When cleavage of the SeH–H bond in gas-phase H2Se is calculated with B2GP-PLYP-D3(BJ)//ωB97X-D3(BJ) (remark: not checked against measurements), the bond dissociation energy at 0 K is 3.20 eV.
When the gas-phase dissociation Zr(MeCp)(OMe) → Zr(MeCp) + OCH3 is calculated with B2GP-PLYP-D3(BJ)//ωB97X-D3(BJ) (remark: not checked against measurements; a ground state's spin is unsure; an electronic state is unsure), the bond dissociation energy at 0 K is 5.52 eV.
We ran B2GP-PLYP-D3(BJ)//ωB97X-D3(BJ) on the gas-phase dissociation GaMe3(NHMe2) → GaMe2(NHMe2) + CH3 (remark: not checked against measurements) and found that its bond dissociation energy at 0 K is 3.33 eV.
When cleavage of the MnO2–Cl bond in gas-phase MnO2Cl is calculated with B2GP-PLYP-D3(BJ)//ωB97X-D3(BJ) (remark: not checked against measurements; a ground state's spin is unsure; spin-contaminated), the bond dissociation energy at 0 K is 3.65 eV.
When the gas-phase dissociation AlEt3 → AlEt2 + C2H5 is calculated with PBE0-D3(BJ)//ωB97X-D3(BJ) (remark: not checked against measurements), the bond dissociation energy at 0 K is 3.08 eV.
We ran CCSD(T)//ωB97X-D3(BJ) on the gas-phase fragmentation of C2H6 into two identical CH3 units (parent molecule: ethane) (remark: not checked against measurements) and found that its bond dissociation energy at 0 K is 3.77 eV.
We ran r2SCAN-D4//ωB97X-D3(BJ) on the gas-phase dissociation VH → V + H (remark: not checked against measurements; a ground state's spin is unsure) and found that its bond dissociation energy at 0 K is 3.06 eV.
We ran r2SCAN-D4//ωB97X-D3(BJ) on cleavage of the ReBr–O bond in gas-phase ReOBr (remark: not checked against measurements; includes a large, rough spin-orbit shift; a ground state's spin is unsure) and found that its bond dissociation energy at 0 K is 6.99 eV.
We ran CCSD(T)//ωB97X-D3(BJ) on the separation of gas-phase Ge(SiH3) into neutral Ge and SiH3 fragments (remark: not checked against measurements; an atom's spin-orbit lowering may be too small) and found that its bond dissociation energy at 0 K is 2.30 eV.
We ran r2SCAN-D4//ωB97X-D3(BJ) on the gas-phase dissociation SnFBr2 → SnBr2 + F (remark: not checked against measurements) and found that its bond dissociation energy at 0 K is 3.16 eV.
We ran PBE0-D3(BJ)//ωB97X-D3(BJ) on cleavage of the WCl4(OH)–Cl bond in gas-phase WCl5(OH) (remark: not checked against measurements) and found that its bond dissociation energy at 0 K is 2.16 eV.
We ran r2SCAN-D4//ωB97X-D3(BJ) on the gas-phase dissociation SeMeBr → SeBr + CH3 (remark: not checked against measurements) and found that its bond dissociation energy at 0 K is 2.35 eV.
When the gas-phase dissociation Cu(acac)(NCMe) → Cu(acac) + MeCN (NCMe: acetonitrile, acac: acetylacetonato) is calculated with B2GP-PLYP-D3(BJ)//ωB97X-D3(BJ) (remark: not checked against measurements), the bond dissociation energy at 0 K is 1.25 eV.
When the gas-phase dissociation Si(O)H → SiH + O is calculated with B2GP-PLYP-D3(BJ)//ωB97X-D3(BJ) (remark: not checked against measurements), the bond dissociation energy at 0 K is 6.02 eV.
We ran ωB97M-V//ωB97X-D3(BJ) on the gas-phase dissociation TaCl4(OCH2CF3) → TaCl4 + OCH2CF3 (remark: not checked against measurements) and found that its bond dissociation energy at 0 K is 3.92 eV.
When the gas-phase dissociation SiCl3(NEtMe) → SiCl3 + NEtMe is calculated with ωB97M-V//ωB97X-D3(BJ) (remark: not checked against measurements), the bond dissociation energy at 0 K is 4.20 eV.
When the unimolecular gas-phase decomposition of Co(CO)(NO)(N2) to Co(NO)(N2) + CO is calculated with B2GP-PLYP-D3(BJ)//ωB97X-D3(BJ) (remark: not checked against measurements), the bond dissociation energy at 0 K is 1.49 eV.
When the gas-phase dissociation IrCp(CO)(OH2) → Ir(CO)(OH2) + Cp is calculated with B2GP-PLYP-D3(BJ)//ωB97X-D3(BJ) (remark: not checked against measurements), the bond dissociation energy at 0 K is 3.03 eV.
When the gas-phase dissociation Co(CO)(NO)(CNMe) → Co(CO)(CNMe) + NO (CNMe: methyl isocyanide) is calculated with B2GP-PLYP-D3(BJ)//ωB97X-D3(BJ) (remark: not checked against measurements; the double hybrid and the other functionals disagree; spin-contaminated), the bond dissociation energy at 0 K is 0.61 eV.
When the gas-phase dissociation ZrCpH2 → ZrCpH + H is calculated with B2GP-PLYP-D3(BJ)//ωB97X-D3(BJ) (remark: not checked against measurements), the bond dissociation energy at 0 K is 2.90 eV.
We ran PBE0-D3(BJ)//ωB97X-D3(BJ) on the gas-phase dissociation TeH(OEt) → TeH + OEt (remark: not checked against measurements; a structure keeps a stray imaginary mode) and found that its bond dissociation energy at 0 K is 1.86 eV.
We ran PBE0-D3(BJ)//ωB97X-D3(BJ) on the dissociation of gaseous CH2=CHCN into CH2CCN and H (parent molecule: acrylonitrile) (remark: not checked against measurements) and found that its bond dissociation energy at 0 K is 4.26 eV.
When the gas-phase dissociation GaMe(OtBu) → GaMe + OtBu is calculated with r2SCAN-D4//ωB97X-D3(BJ) (remark: not checked against measurements), the bond dissociation energy at 0 K is 2.47 eV.
We ran ωB97M-V//ωB97X-D3(BJ) on the gas-phase dissociation MoO(OMe) → Mo(OMe) + O (remark: not checked against measurements) and found that its bond dissociation energy at 0 K is 6.61 eV.